Formula & Case & Method & Remark & Result \\
\hline
amorphous InGaZnO_x (In/Ga/Zn molar ratio 5/1/6) & Zn atom (bonded to 3 O; to 4 O without the defect; 2.00 Å from the defect) at an O vacancy holding one H (charge -1; as H on metal; the missing O was bonded to 2 In and 2 Zn; nearest metals Zn at 2.0 Å, In at 2.0 Å, Zn at 2.2 Å, In at 2.4 Å and Zn at 3.1 Å) & r2SCAN & such values missed their lab check; a learned potential made the glass; it may ionize in a larger cell; metals trap two of the electrons, and in HSE06 such forms are almost never as stable as charge +1 & quadrupole coupling C_Q of ⁶⁷Zn -15.0 MHz; field-gradient asymmetry η 0.61 \\
amorphous InGaZnO_x (In/Ga/Zn molar ratio 1/3/6) & Zn atom (bonded to 4 O; 3.73 Å from the defect) at an O vacancy holding one H (charge -1; as H on metal; the missing O was bonded to 1 Ga and 2 Zn; nearest metals Ga at 1.8 Å, Zn at 1.9 Å, Zn at 2.5 Å, Ga at 2.9 Å and Zn at 3.4 Å) & HSE06 on r2SCAN geometries & such values missed their lab check; a learned potential made the glass; it may ionize in a larger cell; metals trap two of the electrons, and in HSE06 such forms are almost never as stable as charge +1 & quadrupole coupling C_Q of ⁶⁷Zn -17.1 MHz \\